[DFT-LDA] CdZn2Te3 in Cmc2_1, (100) face, 19.7 Å thick film: electron affinity (EA) = 4.19 eV
[DFT-LDA] In3P2As in Cc, (010) surface, 6.3 Å film: electron affinity (EA) = 4.69 eV
[DFT (r2SCAN)] SnCl2 in C2/m, sheet, 2 layers: electron affinity (EA) = 3.65 eV
[WC] wolframite-type MgMoO4 in P2/c, (010) surface, 11.4 Å film: electron affinity (EA) = 3.78 eV
[WC] α-RhBi2, (010) face, 6.8 Å thick film: electron affinity (EA) = 4.03 eV
[hybrid DFT (HSE06)] ordered Ge0.75Si0.25 in Pmm2, (010) face, H-capped slab of thickness 6.5 Å: electron affinity (EA) = 3.36 eV
[r2SCAN+SOC] K2PdS2 in Cmc2_1, (010) face, 17.2 Å thick film: electron affinity (EA) = 2.75 eV
[DFT (r2SCAN)] Bi2SO6 in C2/c, (001) face, 7.8 Å thick film: electron affinity (EA) = 2.54 eV
[hybrid DFT (HSE06)] tetragonal yttrium sulfofluoride, (100) face, 3.7 Å thick film: electron affinity (EA) = 2.85 eV
[TM] CdMn2Br6 in C2/m, two-dimensional structure, 2-layer: electron affinity (EA) = 4.15 eV
[DFT (r2SCAN)] Ga3AlN2P2 in R3m, (11-20) face, 7.0 Å thick film: electron affinity (EA) = 4.22 eV
[hybrid DFT (HSE06)] YGaN2 in P3m1, (11-20) face, 3.5 Å thick film: electron affinity (EA) = 1.64 eV
[HISS] scheelite lutetium orthoniobate in I4_1/a, (001) face, 8.1 Å thick film: electron affinity (EA) = 3.02 eV
[HISS] Cu2ZrF8 in I422, (101) face, 14.1 Å thick film: electron affinity (EA) = 5.27 eV
[TASK] Zr3Se4Te2, S substituting for Te in a sheet, 25% S substitution: electron affinity (EA) = 4.73 eV
[DFT (PBEsol)] Sr2HfS4 in Pbam, (100) face, 18.2 Å thick film: electron affinity (EA) = 3.68 eV
[hybrid DFT (HSE06)] In3AlN2As2 in Cm, (010) surface, 3.6 Å film: electron affinity (EA) = 3.47 eV
[hybrid DFT (HSE06)] NaO in P63/mmc, (11-20) surface, 7.4 Å film: electron affinity (EA) = 0.90 eV
[DFT (r2SCAN)] YScAl2N4 in R3m, (11-20) face, 7.8 Å thick film: electron affinity (EA) = 2.22 eV
[DFT (PBEsol)] TlHCl2 in P2_1/m, two-dimensional structure, 1-layer slab: electron affinity (EA) = 3.55 eV
[HISS] Bi2Sb4SeTe8, neutral Se-on-Sb antisite defect (site 3 of 4) in a sheet, supercell size: 30 atoms (remark: doubtful): electron affinity (EA) = 5.29 eV
[DFT (PBEsol)] RbLi2F3 in I4/mmm, (100) face, 9.6 Å thick film: electron affinity (EA) = 0.94 eV
[hybrid DFT (HSE06)] BaCuMnSe3 in Cmcm, (110) face, 3.8 Å thick film: electron affinity (EA) = 4.51 eV
[GAM] NiAsO4 in I4_1md, (110) face, 13.2 Å thick film: electron affinity (EA) = 7.17 eV
[r2SCAN-L] Hf2SnSe6, Pb substituting for Sn in a sheet, substitution level 1/4: electron affinity (EA) = 5.82 eV
[DFT (PBEsol)] Ga3AlP2Sb2 in R3m, (11-20) face, 4.1 Å thick film: electron affinity (EA) = 3.75 eV
[DFT-LDA] ordered Sc0.5Ga0.5N in C2/m, (010) face, 7.7 Å thick film (remark: doubtful: the cell's symmetry or starting geometry may have kept it from a lower structure): electron affinity (EA) = 4.11 eV
[HSE12] BaVRuO6 in P312, (11-20) face, 10.2 Å thick film (remark: not the ground state): electron affinity (EA) = 4.20 eV
[WC] tellurium in P2_12_12_1, (010) face, 4.2 Å thick film: electron affinity (EA) = 4.38 eV; vs experiment: Te (P3121): electron affinity 4.6 eV
[DFT (r2SCAN)] beta-potassium tetrahydridoborate, (100) face, 9.3 Å thick film: electron affinity (EA) = 0.61 eV
[hybrid DFT (HSE06)] arsenious oxide, neutral O vacancy (site 2 of 3) in a sheet, supercell size: 20 atoms: electron affinity (EA) = 2.09 eV
[r2SCAN+rVV10] CsMnInCl6 in P312, (11-20) surface, 6.5 Å film: electron affinity (EA) = 3.79 eV